According to r2SCAN+rVV10 on r2SCAN geometries, one impact of a neutral 8 eV He atom on clean (100) surface of tungsten (incident along the normal, on a line that passes 1.87 Å from W at the top and 1.94 Å from W at the top, slab at 0 K, at the moment of the greatest force on the projectile) (remark: not checked against measurements; one trajectory, not a mean) has a potential energy (relative to the slab at rest and the projectile far away) of 7.50 eV. According to r2SCAN+rVV10 on r2SCAN geometries, one impact of a neutral 6.8 eV Xe atom on clean (111) surface of platinum (incident at 30° from the normal, on a line that passes 1.18 Å from Pt at the top and 1.58 Å from Pt at the top, slab at 0 K, at the moment of the greatest force on the projectile) (remark: not checked against measurements; one trajectory, not a mean) has a potential energy (relative to the slab at rest and the projectile far away) of 3.17 eV.